Calculated properties

| crystal | space group | case | functional | work function φ [eV] |
|---|---|---|---|---|
| Co6RhPt | P4/mmm | (111) surface | DFT-r2SCAN | 4.7 |
| NbNiAs | Pnma | (111) surface, no spin | DFT-PBEsol | 4.3 |
| (110) Co₅Ga₈ surface | P4/mmm | - | DFT-r2SCAN | 4.4 |
| (112) Pd₂Pt₂In surface | C2/c | - | DFT-r2SCAN | 5.0 |